1. Si (Fd-3m), cleavage through a sheet of Be on Si sites in the (111) plane, 1.95 Be per nm² or 1 per 4 primitive cells of the plane, neutral cell, cut between atomic planes 2.36 Å apart: PBEsol on rescaled r2SCAN geometries (remark: not checked against measurements) change in unrelaxed cleavage energy per Be atom with respect to the pristine crystal -0.91 eV, ideal cleavage strength (rigid separation, estimated at the opening where the r2SCAN stress peaks) 20.0 GPa, relative change in peak traction compared with the pure crystal, estimated at the r2SCAN peak opening -6.4 %
2. Ru (P63/mmc), cleavage through a sheet of Be on Ru sites in the (0001) plane, 3.95 Be per nm² or 1 per 4 primitive cells of the plane, neutral cell, cut between atomic planes 2.13 Å apart: PBEsol on rescaled r2SCAN geometries (remark: not checked against measurements) change in unrelaxed cleavage energy per Be atom with respect to the pristine crystal -0.89 eV, ideal cleavage strength (rigid separation, estimated at the opening where the r2SCAN stress peaks) 38.3 GPa, relative change in peak traction compared with the pure crystal, estimated at the r2SCAN peak opening -9.1 %